Crystal  Symmetry  Functional  Volume [Å³/atom]
CsRbAgBi  Amm2  optB88-vdW  41.1